- strontium metavanadate (SrV$_2$O$_6$) (space group C2/m), +1.6% isotropic strain within the (010) plane: DFT-r2SCAN strain normal to the (010) plane -0.394 %
- BaZnGa$_2$Al (space group I$\bar{4}$m2): DFT-HSE06 lowest optical phonon at the zone centre (negative if imaginary) 78.47 cm⁻¹
- Sc2AlN3 (space group Immm), at 6 GPa: BEEF-vdW volume 10.3 Å³/atom
- CdHgS$_2$ (space group P3m1), +2.4% isotropic strain within the (0001) plane: DFT-PBEsol (remark: doubtful) mean lattice thermal conductivity at 300 K 2.732 W/(m K), lattice thermal conductivity across the c axis at 300 K 3.098 W/(m K), lattice thermal conductivity along the c axis at 300 K 1.999 W/(m K), mean lattice thermal conductivity at 300 K with a single isotope of each element 2.772 W/(m K)
- Cs$_2$Rb$_2$NaLi$_3$S$_4$ (space group Fmm2): DFT-r2SCAN (remark: without LO-TO splitting) highest zone-center phonon 357 cm-1
- TiRhPt (space group P6$_3$/mmc): vdW-DF-cx formation energy -0.81 eV/atom
- MnCo (space group Cmmm): DFT-PBEsol (remark: not the ground state; doubtful) lowest optical phonon at the zone centre (negative if imaginary) 177.6 cm⁻¹
- TaNbWMo (space group I4/mmm), -1% isotropic strain within the (001) plane: optPBE-vdW density of states within about 0.2 eV of the Fermi level 0.630 states/eV per atom, energy relative to the unstrained cell 4.580 meV/atom, mean in-plane stress, positive in tension -4.062 GPa
- Al2STe2 (space group Imm2): DFT-r2SCAN hole mass (harmonic mean over directions) 0.618 m_e
- silicon(IV) oxide (SiO$_2$) (space group C2): N12 lowest optical phonon at the zone centre (negative if imaginary) -25.46 cm⁻¹
- AlWCN (space group P3m1): DFT-PBEsol (remark: without LO-TO splitting) highest zone-center phonon 760 cm-1
- Au2AgZn (space group P4mm): DFT-PBEsol volume 16.1 Å³/atom
- CaCuGa2Ge (space group I4mm): DFT-PBEsol density of states within about 0.2 eV of the Fermi level 0.220 states/eV per atom, Drude plasma energy (mean over directions) 5.198 eV, Drude plasma energy (in the basal plane) 6.038 eV, Drude plasma energy (along c) 2.853 eV, resistivity times mean free path, ρλ (mean over directions) 18.02 10⁻¹⁶ Ω m², resistivity times mean free path, ρλ (in the basal plane) 13.51 10⁻¹⁶ Ω m²
- Ca2PSb2 (space group Immm): MACE-MPA-0 (machine-learned potential) shear modulus (Hill average) 26.20 GPa, Young's modulus (Hill average) 66.65 GPa, Poisson's ratio (Hill average) 0.272, longitudinal speed of sound in a polycrystal 4.320 km/s, transverse speed of sound in a polycrystal 2.417 km/s, elastic Debye temperature 269.5 K
- TiSn2S3Se3 (space group P3m1): r2SCAN+D3(BJ) calculated band gap 0.49 eV
- Al6AsPS4 (space group C2/m): DFT-HSE06 formation energy -0.55 eV/atom
- Ti4Ga2CN (space group P-3m1): LDA (VWN) (remark: doubtful: the average over energy may be far from the value at the Fermi level itself, and can even change the other way) density of states within about 0.2 eV of the Fermi level 0.425 states/eV per atom
- Al$_2$WO$_6$ (space group P$\bar{3}$1m): DFT (LDA) electron effective mass 1.44 m_e
- Ga$_2$AlPAs$_2$ (space group I$\bar{4}$m2), +1.6% isotropic strain within the (001) plane: DFT (LDA) volume 21.9 Å³/atom
- MgCd$_2$HgSeTe$_3$ (space group Cm): DFT-r2SCAN (remark: without LO-TO splitting) highest zone-center phonon 267 cm-1
- Ba2Ge3Sn (space group Pmm2): vdW-DF-C09 density of states within about 0.2 eV of the Fermi level 0.434 states/eV per atom
- dititanium carbide (Ti$_2$C) (space group Pnnm), in the Sc$_2$C lattice: PBEsol+DMFT largest lasting moment of a d shell in the paramagnet 0.139 μB, largest instantaneous moment of a d shell 1.591 μB, mass enhancement of the quasiparticles 1.196
- NaBaTi$_2$O$_6$ (space group P4/mmm): BEEF-vdW volume 12.6 Å³/atom
- In$_2$CrN$_3$ (space group C2/m): optPBE-vdW formation energy 0.12 eV/atom